Calculated properties

LAK on r2SCAN geometries run on a-InGaZnO4 (low density, 5.53 g/cc), In atom (bonded to 5 O; 3.53 Å from the defect) at interstitial H (charge -1; as H on metal; nearest metals Ga at 1.6 Å, Zn at 1.7 Å, Ga at 3.1 Å, Ga at 3.1 Å and Ga at 3.1 Å) (remark: such values missed their lab check, which had only other elements; a learned potential made the glass; usually not the lowest form at this charge) finished: quadrupole coupling constant C_Q of ¹¹⁵In = 161 MHz
LAK on r2SCAN geometries run on amorphous In-Ga oxide (In:Ga = 3:1), In atom (bonded to 6 O; 3.85 Å from the defect) at interstitial H (charge +1; as a hydroxyl; nearest metals In at 2.5 Å, In at 2.6 Å, In at 2.8 Å, In at 2.9 Å and In at 2.9 Å) (remark: such values missed their lab check, which had only other elements; a learned potential made the glass) finished: quadrupole coupling constant C_Q of ¹¹⁵In = 159 MHz
HSE06 on r2SCAN geometries run on amorphous In-Ga-O with In:Ga = 1:2, In atom (bonded to 5 O at 2.04 to 2.24 Å), defect-free quenched configuration #1 (remark: such values missed their lab check, which had only other elements; a learned potential made the glass) finished: quadrupole coupling constant C_Q of ¹¹⁵In = 398 MHz
HSE06 on r2SCAN geometries run on amorphous In-Zn-O with In:Zn = 5:1, In atom (bonded to 5 O at 2.05 to 2.18 Å), defect-free quenched configuration #2 (remark: such values missed their lab check, which had only other elements; a learned potential made the glass) finished: quadrupole coupling constant C_Q of ¹¹⁵In = 203 MHz
LAK on r2SCAN geometries run on In-Ga-Zn oxide (amorphous, 4:2:3 metal atomic ratio), In atom (with a share of the trapped electrons; neighbours O at 2.13, 2.14, 2.14 and 2.32 Å; nearest metal Ga at 2.61 Å; 4.18 Å from the defect) at interstitial H (charge -1; as a hydroxyl; nearest metals Zn at 2.3 Å, Ga at 2.3 Å, Zn at 2.6 Å, Zn at 2.7 Å and In at 2.7 Å) (remark: such values missed their lab check, which had only other elements; a learned potential made the glass; metals trap two of the electrons, and in HSE06 such forms are almost never as stable as charge +1) finished: quadrupole coupling constant C_Q of ¹¹⁵In = -273 MHz, η_Q = 0.25
HSE06 on r2SCAN geometries run on In-Ga-Zn oxide (amorphous, 2:1:1 metal atomic ratio), In atom (bonded to 6 O; 2.46 Å from the defect) at an O vacancy (charge +2; the missing O was bonded to 3 In; nearest metals In at 2.2 Å, In at 2.5 Å, Ga at 2.7 Å, Zn at 2.7 Å and Zn at 2.8 Å) (remark: such values missed their lab check, which had only other elements; a learned potential made the glass; includes a lasting rearrangement of the glass) finished: quadrupole coupling constant C_Q of ¹¹⁵In = 224 MHz
r²SCAN run on amorphous In-Ga-Zn oxide (In:Ga:Zn = 10:1:1), In atom (bonded to 5 O; 3.84 Å from the defect) at interstitial H (charge +1; as a hydroxyl; nearest metals Ga at 2.4 Å, In at 2.6 Å, In at 2.9 Å, In at 3.1 Å and In at 3.3 Å) (remark: such values missed their lab check, which had only other elements; a learned potential made the glass; includes a lasting rearrangement of the glass) finished: quadrupole coupling constant C_Q of ¹¹⁵In = 242 MHz, η_Q = 0.46
HSE06 on r2SCAN geometries run on In-Ga-Zn oxide (amorphous, 1:3:2 metal atomic ratio), In atom (bonded to 6 O; 2.74 Å from the defect) at interstitial H (charge +1; as a hydroxyl; nearest metals Zn at 2.4 Å, Ga at 2.4 Å, In at 2.7 Å, Zn at 3.1 Å and In at 3.1 Å) (remark: such values missed their lab check, which had only other elements; a learned potential made the glass) finished: quadrupole coupling constant C_Q of ¹¹⁵In = -217 MHz
LAK on r2SCAN geometries run on In-Ga-Zn oxide (amorphous, 3:1:2 metal atomic ratio), In atom (bonded to 5 O; 3.74 Å from the defect) at an O vacancy holding one H (charge -1; as H on metal; the missing O was bonded to 4 In; nearest metals In at 1.9 Å, In at 2.0 Å, In at 2.3 Å, In at 2.3 Å and Ga at 3.5 Å) (remark: such values missed their lab check, which had only other elements; a learned potential made the glass; metals trap two of the electrons, and in HSE06 such forms are almost never as stable as charge +1) finished: quadrupole coupling constant C_Q of ¹¹⁵In = 109 MHz
LAK on r2SCAN geometries run on amorphous In-Ga-Zn oxide (In:Ga:Zn = 2:3:1), In atom (bonded to 6 O at 2.12 to 2.43 Å), defect-free, quenched sample 1 (remark: such values missed their lab check, which had only other elements; a learned potential made the glass) finished: quadrupole coupling constant C_Q of ¹¹⁵In = 105 MHz
r²SCAN run on In-Ga-Zn oxide (amorphous, 1:1:2 metal atomic ratio), In atom (bonded to 5 O; 3.79 Å from the defect) at interstitial H (charge +1; as a hydroxyl; nearest metals In at 2.5 Å, In at 2.6 Å, Zn at 2.7 Å, In at 2.8 Å and Zn at 2.8 Å) (remark: such values missed their lab check, which had only other elements; a learned potential made the glass) finished: quadrupole coupling constant C_Q of ¹¹⁵In = 99 MHz, η_Q = 0.82
HSE06 on r2SCAN geometries run on amorphous In-Zn-O with In:Zn = 1:2, In atom (bonded to 6 O; 3.65 Å from the defect) at interstitial H (charge -1; as H on metal; nearest metals In at 1.9 Å, In at 1.9 Å, In at 3.1 Å, Zn at 3.1 Å and Zn at 3.2 Å) (remark: such values missed their lab check, which had only other elements; a learned potential made the glass; usually not the lowest form at this charge; the sign means little, as η is near 1) finished: quadrupole coupling constant C_Q of ¹¹⁵In = 111 MHz
LAK on r2SCAN geometries run on In-Ga-Zn oxide (amorphous, 2:2:1 metal atomic ratio), In atom (bonded to 6 O; 2.63 Å from the defect) at interstitial H (charge +1; as a hydroxyl; nearest metals In at 2.3 Å, Ga at 2.6 Å, In at 2.6 Å, In at 2.7 Å and Ga at 2.9 Å) (remark: such values missed their lab check, which had only other elements; a learned potential made the glass) finished: quadrupole coupling constant C_Q of ¹¹⁵In = -196 MHz
HSE06 on r2SCAN geometries run on In-Ga-Zn oxide (amorphous, 5:1:3 metal atomic ratio), In atom (bonded to 5 O at 2.03 to 2.25 Å), defect-free quenched configuration #4 (remark: such values missed their lab check, which had only other elements; a learned potential made the glass) finished: quadrupole coupling constant C_Q of ¹¹⁵In = -323 MHz
HSE06 on r2SCAN geometries run on In-Ga-Zn oxide (amorphous, 3:1:1 metal atomic ratio), In atom (bonded to 5 O; 3.25 Å from the defect) at interstitial H (charge -1; as H on metal; nearest metals In at 1.8 Å, Ga at 1.9 Å, In at 2.8 Å, In at 3.0 Å and In at 3.2 Å) (remark: such values missed their lab check, which had only other elements; a learned potential made the glass; usually not the lowest form at this charge) finished: quadrupole coupling constant C_Q of ¹¹⁵In = 140 MHz
LAK on r2SCAN geometries run on amorphous In2O3, In atom (neighbours O at 2.21, 2.23, 2.26, 2.27 and 2.32 Å; H at 1.86 Å; nearest metal In at 3.32 Å; 1.86 Å from the defect) at an O vacancy holding one H (charge +1; as H on metal; the missing O was bonded to 3 In; nearest metals In at 2.3 Å, In at 2.7 Å, In at 2.8 Å, In at 2.8 Å and In at 3.6 Å) (remark: such values missed their lab check, which had only other elements; a learned potential made the glass) finished: quadrupole coupling constant C_Q of ¹¹⁵In = -194 MHz, η_Q = 0.69